compound, symmetry, functional, remark, formation energy referenced to the Cm phases of In3Al4P2As5 and In3Ga4P2As5 [meV per atom]
In3Al2Ga2P2As5, "Cm, No. 8", DFT (LDA), doubtful: it includes the strain energy of another functional's geometry, -0.987